Q: What does GGA-PBEsol give for the (001) surface plane of In3Te (Pnma) (12.9-Å-thick slab)?
A: The surface energy γ is 0.32 J m⁻².

Q: What does GGA-PBEsol give for Rb replacing Ba (Rb_Ba) in Ba2LaO6Ru (R-3) (sublattice concentration 1/6) (remark: not the ground state)?
A: The total spin magnetic moment of the cell is 8 μB and the max. atomic spin moment ms is 1.530 μB.

Task: estimate the PET-MAD-S 1.6 (machine-learned potential) result for Au2CuLa2Pt3 (Cm).
Answer: K0 106 GPa

Q: What does r²SCAN give for Sc6FeRu8Sn3 (P-31m) (far pair)?
A: The unit-cell edge length a is 7.914 Å, the c-axis lattice parameter is 10.81 Å and the closest separation of the Fe atom pair is 5.407 Å.

Q: What does HSE06 give for a (101)-oriented film of AuBaMg (film thickness ~12 Å, plane indexed on the ordered lattice)?
A: The DOS within ~0.2 eV of EF is 0.593 states/eV per atom.

Q: What does GGA-PBEsol give for In5N2P3 (Cm)?
A: The K0 is 84 GPa.

Task: estimate the r²SCAN result for the (110) surface plane of FNiO2 (C2221) (4.0-Å-thick slab) (remark: doubtful: the reference from which the result counts may be unsound).
Answer: surface energy γ 0.40 J m⁻²

Q: What does r²SCAN+SOC give for a neutral Ba monovacancy (V_Ba) in BaP2Pt (P2/m) (pure-element reservoirs, 32-atom supercell) (remark: doubtful: it includes the strain energy of another functional's geometry)?
A: The E_f is 3.47 eV.

Q: What does HSE03 give for neutral Al on the As site (Al_As) (site 5 of 6) in Al7As6P (R3m) (42 atoms/cell) (remark: doubtful: the moment doesn't fit the electron count, so bands are partly filled on this k-mesh)?
A: The computed widest gap in the density of states around EF is 0.289 eV, the computed energy of the lowest unoccupied state relative to the highest occupied state is 0.000 eV, the total spin magnetic moment of the cell is 1 μB and the max. atomic spin moment ms is 0.085 μB.

Q: What does rVV10 give for the (0001) surface of Pt3Te8 (R-3) (3.6 Å film) (remark: doubtful: it includes the strain energy of another functional's geometry)?
A: The surface energy γ is 0.46 J m⁻².

Task: estimate the GGA-PBEsol result for the (001) surface plane of CaPRh (P213) (12.3-Å-thick slab).
Answer: surface energy γ 1.43 J m⁻²

Q: What does CHGNet 0.3.0 (machine-learned potential) give for the (110) surface plane of ClFeO2Sr (C2/m) (10.8-Å-thick slab) (remark: not the ground state)?
A: The surface energy γ is 0.54 J m⁻².